DFT results

## LiAcCrH6 [P-6m2]
r2SCAN results
calculated E_g: 0.00 eV

## CuGaF6 [C2/m]
HSE06 results
calculated E_g: 3.89 eV

## NaCr5S8 [Cm]
HSE06 results
calculated E_g: 2.15 eV

## CoRuAsO6 [P-31c]
HSE06 results
calculated E_g: 1.88 eV

## CaNi2In2 [P4/nmm]
r2SCAN results
calculated E_g: 0.00 eV

## Sr13Y6F43 [R3]
HSE06 results
calculated E_g: 1.24 eV

## Sc2(SeO3)3·3H2O [R3c]
HSE06 results
calculated E_g: 6.31 eV

## Tl2MgUTe4 [P2/m]
HSE06 results
calculated E_g: 0.84 eV

## K3TlF4 [Amm2]
HSE06 results
calculated E_g: 4.68 eV

## Rb2CePd3F12 [R-3m]
r2SCAN results
calculated E_g: 1.33 eV

## Ti5Ge3O [P63/mcm]
r2SCAN results
calculated E_g: 0.00 eV

## Rb4KTl3Br8 [R-3m]
r2SCAN+rVV10 results
calculated E_g: 3.84 eV

## BaLaInS4 [P21/m]
r2SCAN+rVV10 results
calculated E_g: 1.97 eV

## Zr6AuSb2 [P-62m]
r2SCAN results
calculated E_g: 0.00 eV

## EuNi(OH)2Cl2 [P3m1]
HSE06 results
calculated E_g: 0.83 eV

## Sr2AgBr5 [C2/c]
HSE06 results
calculated E_g: 3.57 eV

## Ca2ScUO6 [P21/c]
r2SCAN+U results
calculated E_g: 2.60 eV

## Li2ScGaCl6 [R3]
r2SCAN results
calculated E_g: 3.02 eV

## Y2Co7B3 [P6/mmm]
r2SCAN results
calculated E_g: 0.00 eV

## CrMn2Pd9 [P4/mmm]
r2SCAN results
calculated E_g: 0.00 eV

## KScGeS4 [P21/m]
HSE06 results
calculated E_g: 2.68 eV

## LiCaAs [Pnma]
HSE06 results
calculated E_g: 1.84 eV

## Ca2(CO3)F2 [Pbcn]
HSE06 results
calculated E_g: 7.39 eV

## RbCuUS4 [P-1]
HSE06 results
calculated E_g: 1.44 eV

## Bi2CoRuO8 [Cmmm]
HSE06 results
calculated E_g: 0.76 eV

## Ca12Al14O33 [I-4]
HSE06 results
calculated E_g: 3.17 eV
observed: Ca12Al14O33 (I-43d): band gap 6.5 eV (undoped insulator, to cage conduction band)

## double perovskite Nd2CoMnO6
HSE06 results
remark: 4f levels left out
calculated E_g: 2.47 eV

## Rb4NpPu3O12 [Immm]
HSE06 results
calculated E_g: 2.47 eV

## RbBa2NpO5 [Immm]
r2SCAN+U results
calculated E_g: 1.92 eV

## Nb2Pt2InAl [Pm]
r2SCAN results
calculated E_g: 0.51 eV

## spinel magnesium manganese(III) oxide [I41/amd]
HSE06 results
calculated E_g: 3.14 eV

## ZnCr3(SO4)6 [R3]
r2SCAN+U results
calculated E_g: 0.00 eV